| formula | symmetry | theory | polycrystalline shear modulus in the Voigt-Reuss-Hill approximation [GPa] | aggregate Young's modulus Y (VRH) [GPa] | elastic stiffness coefficient c11 [GPa] | elastic stiffness coefficient c12 [GPa] | elastic stiffness coefficient c13 [GPa] | elastic stiffness coefficient c33 [GPa] |
|---|---|---|---|---|---|---|---|---|
| CsLiOsO₄ | I-4, no. 82 | MACE-MPA-0 (machine-learned potential) | 8.83 | 23.55 | 43.86 | 7.09 | 17.96 | 38.46 |